First-principles data

Task: estimate the PBEsol result for Co2FeSi (space group Fm-3m) (-1.2% uniaxial strain along [001]).
Answer: lowest optical phonon at the zone centre (negative if imaginary) 224.2 cm⁻¹

Q: What does PBEsol give for rhombohedral CoCr₃Nb₂ (space group R3̄m)?
A: The lowest optical phonon at the zone centre (negative if imaginary) is 157.1 cm⁻¹.

Q: What does r²SCAN give for tetragonal CoNPdPt₂ (space group P4/mmm) (remark: doubtful)?
A: The lowest optical phonon at the zone centre (negative if imaginary) is -46.29 cm⁻¹.

Task: estimate the optB86b-vdW result for Heusler HfPd₂Sn (space group Fm3̄m).
Answer: lowest optical phonon at the zone centre (negative if imaginary) 93.37 cm⁻¹

Task: estimate the HSE06 result for Sr2CuO4 (space group I4/mmm) (at 8 GPa).
Answer: lowest optical phonon at the zone centre (negative if imaginary) 136.2 cm⁻¹

Task: estimate the r²SCAN result for tetragonal Au₂BaO₄ (space group I4₁/a) (+1.2% uniaxial strain along [001]).
Answer: lowest optical phonon at the zone centre (negative if imaginary) 87.53 cm⁻¹, mean electronic relative permittivity 5.902 and long-wavelength refractive index (mean over directions) 2.429

Task: estimate the HSE06 result for rhombohedral AlN₅Sc₂Y₂ (space group R3̄m).
Answer: lowest optical phonon at the zone centre (negative if imaginary) 93.45 cm⁻¹

Q: What does r²SCAN give for CsCu2Cl2I (space group P21/m)?
A: The lowest optical phonon at the zone centre (negative if imaginary) is 27.53 cm⁻¹, the mean electronic relative permittivity is 3.447 and the long-wavelength refractive index (mean over directions) is 1.857.